fluorinated monoclinic HfO2(-111), with 18.3 F per nm², reaction Hf(NH2)4* → Hf vacancy + Hf(NH2)4(g) at a top Hf atom (originally bonded to 6 F; already out on the surface, 6.3 Å from its lattice site), in a rebuilt form of the surface, 1.31 nm² cell by ωB97M-V//r2SCAN+rVV10 (remark: not checked against measurements; the surface has many rebuilt forms, and lower ones may exist; the surface is metastable, as it has a lower form) -> energy to desorb the etch product 4.22 eV
α-AlF3(01-12) at its sixfold site, reaction Al(tfac)* + 2 F* → Al vacancy + AlF2(tfac)(g) (tfac = trifluoroacetylacetonate) at a top Al atom (originally bonded to 6 F), 1.92 nm² cell by r2SCAN+rVV10 (remark: not checked against measurements) -> energy to desorb the etch product 6.19 eV
(001) facet of CuCl2, reaction Cu(acnac)2* → Cu vacancy + Cu(acnac)2(g) (acnac = 4-iminopent-2-en-2-olate) at a top Cu atom (originally bonded to 4 Cl), periodic surface cell, 1.67 nm² in area by HSE06-D3(BJ)//r2SCAN+rVV10 (remark: not checked against measurements; a lower magnetic state may exist; a state is an ion pair, not a neutral adsorbed molecule; a state may be metastable; an electron also moves, which the equation doesn't show; its electronic state is in doubt) -> energy to desorb the etch product 1.27 eV
fluorinated rutile SnO2 (110) facet with 9.3 × 10¹⁴ F atoms/cm², reaction Sn(tfac)3* + F* → Sn vacancy + SnF(tfac)3(g) (tfac = trifluoroacetylacetonate) at a top Sn atom (originally bonded to 5 O and 1 F), periodic surface cell, 1.29 nm² in area by HSE06-D3(BJ)//r2SCAN+rVV10 (remark: not checked against measurements; a state may be metastable; crowded by its periodic images; sensitive to the slab's thickness) -> energy to desorb the etch product 3.23 eV
ScF3(100) (6-fold coordinated site), reaction Sc(Me2amd)2* + F* → Sc vacancy + ScF(Me2amd)2(g) (Me2amd = N,N'-dimethylacetamidinate) at a top Sc atom (originally bonded to 6 F), periodic surface cell, 1.62 nm² in area by ωB97M-V//r2SCAN+rVV10 (remark: not checked against measurements; a state may be metastable; includes a rearrangement of the surface; the vacancy's form may be peculiar to r2SCAN+rVV10) -> energy to desorb the etch product 4.44 eV